{"compound": "Sn2NbS5Se", "space_group": "P3m1", "method": "hybrid DFT (HSE06)", "average DOS within approximately ±0.2 eV of the Fermi level [states/eV per atom]": 0.193}